Compound & System & Theory & Remark & Oxygen-17 isotropic hyperfine coupling (HFC) [MHz] & Smallest-magnitude principal value of the ¹⁷O hyperfine tensor [MHz] & ¹⁷O hyperfine coupling A_yy (intermediate-magnitude principal value) [MHz] & Largest-magnitude principal value of the ¹⁷O hyperfine tensor [MHz] \\
\hline
non-crystalline In–Ga–Zn oxide with [In]:[Ga]:[Zn] = 3:2:1 & O atom (neighbours Zn at 1.96 Å (which has 3 O), In at 2.12 Å (5 O), In at 2.25 Å (5 O), In at 2.26 Å (6 O); 2.36 Å from the defect) at an O vacancy holding one H (charge 0; as H on metal; the missing O was bonded to 1 In, 1 Ga and 2 Zn; nearest metals Zn at 1.9 Å, Ga at 1.9 Å, Zn at 2.4 Å, In at 2.4 Å and Ga at 2.6 Å) & LAK on r2SCAN geometries & not checked against measurements; a learned potential made the glass; this form is never the stable one in HSE06 & -35.0 & -25.1 & -25.4 & -54.4 \\
amorphous Ga2O3 & O atom (neighbours Ga at 1.84 Å (which has 4 O), Ga at 1.86 Å (4 O), Ga at 1.89 Å (4 O); 3.93 Å from the defect) at an O vacancy holding one H (charge 0; as H on metal; the missing O was bonded to 3 Ga; nearest metals Ga at 1.5 Å, Ga at 2.0 Å, Ga at 3.0 Å, Ga at 3.2 Å and Ga at 3.3 Å) & LAK on r2SCAN geometries & not checked against measurements; a learned potential made the glass; this form is never the stable one in HSE06 & -84.0 & -70.0 & -70.0 & -112 \\
amorphous Ga-Zn oxide (Ga:Zn = 1:2) & O atom (neighbours Ga at 1.83 Å (which has 3 O), Ga at 1.91 Å (5 O), Zn at 1.98 Å (4 O); 2.83 Å from the defect) at an O vacancy (charge +1; the missing O was bonded to 3 Ga and 1 Zn; nearest metals Ga at 1.7 Å, Ga at 1.9 Å, Ga at 2.3 Å, Zn at 2.4 Å and Ga at 3.1 Å) & HSE06 on r2SCAN geometries & not checked against measurements; a learned potential made the glass; this form is never the stable one in HSE06 & -45.2 & -35.4 & -35.8 & -64.4 \\
amorphous In-Ga oxide (In:Ga = 1:5) & O atom (neighbours Ga at 1.79 Å (which has 3 O), Ga at 2.07 Å (5 O), In at 2.13 Å (4 O); 2.61 Å from the defect) at an O vacancy with one H 3.9 Å away (charge 0; as H on metal; the missing O was bonded to 1 In and 2 Ga; the metals nearest to the vacant site are Ga at 1.8 Å, In at 1.8 Å, Ga at 2.3 Å, In at 3.3 Å and Ga at 3.5 Å) & LAK on r2SCAN geometries & not checked against measurements; a learned potential made the glass; this form is never the stable one in HSE06 & -22.8 & -9.6 & -10.0 & -48.9 \\
non-crystalline In–Ga–Zn oxide with [In]:[Ga]:[Zn] = 1:3:2 & O atom (neighbours Ga at 1.83 Å (which has 4 O), Zn at 1.97 Å (4 O), In at 2.10 Å (4 O); 3.11 Å from the defect) at an O vacancy holding one H (charge 0; as H on metal; the missing O was bonded to 1 In and 2 Ga; nearest metals Ga at 1.8 Å, Ga at 2.0 Å, In at 2.4 Å, Zn at 3.3 Å and In at 3.6 Å) & HSE06 on r2SCAN geometries & not checked against measurements; a learned potential made the glass; this form is never the stable one in HSE06 & -72.2 & -59.4 & -59.6 & -97.5 \\
a-GaZnO (Ga:Zn = 1:5) & O atom (neighbours Ga at 1.89 Å (which has 3 O), Zn at 2.01 Å (4 O), Zn at 2.03 Å (4 O), Zn at 2.03 Å (4 O); 3.18 Å from the defect) at an O vacancy holding one H (charge 0; as H on metal; the missing O was bonded to 2 Ga and 1 Zn; nearest metals Ga at 1.8 Å, Ga at 1.8 Å, Zn at 1.9 Å, Zn at 3.3 Å and Zn at 3.4 Å) & LAK on r2SCAN geometries & not checked against measurements; a learned potential made the glass; it may ionize in a larger cell; this form is never the stable one in HSE06 & -48.7 & -38.3 & -38.9 & -68.9 \\
a-InGaO (In:Ga = 3:1) & O atom (neighbours Ga at 1.83 Å (which has 3 O), In at 2.13 Å (5 O), In at 2.13 Å (6 O); 2.98 Å from the defect) at an O vacancy with one H 3.9 Å away (charge 0; as H on metal; the missing O was bonded to 1 In and 2 Ga; the metals nearest to the vacant site are Ga at 1.4 Å, In at 2.2 Å, In at 2.5 Å, In at 2.6 Å and In at 3.6 Å) & LAK on r2SCAN geometries & not checked against measurements; a learned potential made the glass; this form is never the stable one in HSE06 & -41.2 & -29.6 & -30.3 & -63.5 \\
non-crystalline In–Ga–Zn oxide with [In]:[Ga]:[Zn] = 1:2:1 & O atom (neighbours Zn at 1.91 Å (which has 4 O), Ga at 1.97 Å (4 O), Zn at 2.11 Å (5 O), In at 2.15 Å (6 O); 3.38 Å from the defect) at an O vacancy holding one H (charge 0; as H on metal; the missing O was bonded to 1 In, 1 Ga and 1 Zn; nearest metals Zn at 1.7 Å, Ga at 2.0 Å, In at 2.6 Å, Ga at 3.1 Å and Ga at 3.3 Å) & HSE06 on r2SCAN geometries & not checked against measurements; a learned potential made the glass; it may ionize in a larger cell; this form is never the stable one in HSE06 & -46.6 & -38.8 & -39.0 & -62.1 \\
low-density a-InGaZnO4 model with ρ = 5.53 g·cm⁻³ & O atom (neighbours Ga at 1.85 Å (which has 5 O), In at 2.10 Å (4 O), In at 2.11 Å (5 O); 2.75 Å from the defect) at an O vacancy holding one H (charge 0; as H on metal; the missing O was bonded to 2 In and 1 Ga; nearest metals In at 1.7 Å, In at 2.1 Å, Ga at 2.9 Å, Zn at 3.0 Å and Ga at 3.1 Å) & HSE06 on r2SCAN geometries & not checked against measurements; a learned potential made the glass; it may ionize in a larger cell; this form is never the stable one in HSE06 & -49.4 & -38.4 & -38.6 & -71.1 \\
non-crystalline In–Ga–Zn oxide with [In]:[Ga]:[Zn] = 1:3:6 & O atom (neighbours Zn at 1.83 Å (which has 2 O), Zn at 1.91 Å (4 O), Zn at 1.96 Å (4 O); 3.29 Å from the defect) at an O vacancy holding one H (charge 0; as H on metal; the missing O was bonded to 2 Ga and 2 Zn; nearest metals Zn at 2.0 Å, Zn at 2.1 Å, Ga at 2.1 Å, Ga at 2.3 Å and Zn at 3.1 Å) & DFT-r2SCAN & not checked against measurements; a learned potential made the glass; this form is never the stable one in HSE06 & -26.3 & -14.1 & -14.7 & -50.1 \\